Calculated properties

## Y4C5 (#55), dilute limit of Se doping
DFT (r2SCAN) results
C-site substitutional solution enthalpy of Se: -2.85 eV
C-site substitutional solution enthalpy of Se at solute saturation: 1.54 eV
volume change per Se atom substituting for C: 9.1 Å3

## Ti5Si2C3 (#166), dilute limit of Se doping
DFT-PBEsol results
C-site substitutional solution enthalpy of Se: 1.47 eV
C-site substitutional solution enthalpy of Se at solute saturation: 3.12 eV
volume change per Se atom substituting for C: 12.4 Å3